r2SCAN+SOC predicts that OZr4 (No. 221) has a volume of 18.8 Å³/atom.

GGA-PBEsol predicts that rocksalt cadmium monosulfide (uniaxial [111] strain of -0.5%) has an energy relative to the unstrained cell of 0.146 meV/atom and a uniaxial stress, positive in tension of -0.449 GPa.

rev-vdW-DF2 gives LiRb2Sb (No. 216) a calculated smallest direct gap of 0.872 eV.

GGA-PBEsol predicts that Co6GeSi2Zn3 (No. 65) (remark: doubtful: it relaxed to a cell whose proportions differ from the given one's by over 8%) has a formation energy of -0.34 eV/atom.

LDA gives NSc6Sn2 (No. 225) a formation energy of -1.01 eV/atom.

HSE predicts that AsCdSbSr2 (No. 36) (+1% (010) biaxial strain) has a calculated smallest direct gap of 0.937 eV, an energy relative to the unstrained cell of 1.579 meV/atom and a mean in-plane stress, positive in tension of 0.791 GPa.

GGA-PBEsol predicts that chromium monogermanide (No. 198) (+0.5% (001) biaxial strain) has a magnetic moment of 0.38 μB/atom.

r²SCAN predicts that KLiS (P-6m2) has a volume of 22.9 Å³/atom.

HSE gives Cu4KNb2S8Tl (No. 6) a mean distance from K to its 19 nearest neighbours of 3.975 Å and a mean distance from Tl to its 19 nearest neighbours of 3.980 Å.

r²SCAN predicts that K3AuSe2 (R-3c) (remark: without LO-TO splitting) has a highest zone-center phonon of 236 cm-1.

r²SCAN gives AgAlTe2 (Pmn21) a longest distance from Al to its first shell of neighbours of 2.739 Å.

GGA-PBEsol gives BeMg3S4 (No. 8) a static dielectric constant of 7.4.